Computed values

| Crystal | Case | Theory | Remark | ΔEB(Hf 4f7/2) relative to the substrate line [eV] |
|---|---|---|---|---|
| monoclinic HfO2(-111) hydroxylated to 2.3 bridged and 2.3 terminal OH groups/nm² | surface Hf atom (bonded to 6 O and H; 1.9 Å below the adsorbate-free surface's top heavy atom) beside intact adsorbed B2H6, adsorbate coverage of 0.76 per nm² | HSE06 ΔSCF on r²SCAN+rVV10 geometries | its lab check passed, but had no case like this; at best metastable, as a reacted form is lower; less sure for a transition metal in a compound | 0.20 |